{"formula": "Ta2Cu", "sg": "P4/mmm, no. 123", "xc": "SevenNet-l3i5 (machine-learned potential)", "remark": "doubtful: it relaxed to a cell whose proportions differ from the given one's by over 8%", "elastic constant C44 [GPa]": 46.25, "Poisson's ratio (Hill average)": 0.404, "longitudinal speed of sound in a polycrystal [km/s]": 4.240, "transverse speed of sound in a polycrystal [km/s]": 1.699, "elastic Debye temperature [K]": 217.4}
{"formula": "In5AlAs2Sb4", "sg": "P3m1, no. 156", "xc": "PET-OMAD-S (machine-learned potential)", "elastic constant C44 [GPa]": 19.22, "Poisson's ratio (Hill average)": 0.303, "Vickers hardness (empirical estimate) [GPa]": 3.164, "longitudinal speed of sound in a polycrystal [km/s]": 3.691, "transverse speed of sound in a polycrystal [km/s]": 1.961, "elastic Debye temperature [K]": 206.7}
{"formula": "Mn2ZrTiO6", "sg": "R3, no. 146", "xc": "PET-OMat-S (machine-learned potential)", "elastic constant C44 [GPa]": 45.84, "Poisson's ratio (Hill average)": 0.328, "longitudinal speed of sound in a polycrystal [km/s]": 6.716, "transverse speed of sound in a polycrystal [km/s]": 3.397, "elastic Debye temperature [K]": 495.9}
{"formula": "Li2IrOsO6", "sg": "R-3", "xc": "SevenNet-0 (machine-learned potential)", "elastic constant C44 [GPa]": 66.15}